Calculated properties

formula  case  functional  remark  Bader atomic charge q(O) in the electronic ground state [e]  Bader charge of O with the core hole (hole charge included) [e]  adsorbate's uptake of Bader electrons in response to core ionisation (overstates the charge transfer)
(101) face of alpha-cristobalite SiO₂ carrying 4.9 hydroxyls per square nanometre as single silanols  O atom (in Cl2HHfO; bonded to H and Hf; accepting an H bond from O) of the adsorbed product of the step O-HfCl3* + H2O → O-HfCl2(OH)* + HCl (earlier: HfCl4 binds at O-H and loses Cl as HCl), at a coverage of 0.61/nm²  r2SCAN on r2SCAN+rVV10 geometries  the product may have lower forms  -1.28  -0.77  0.16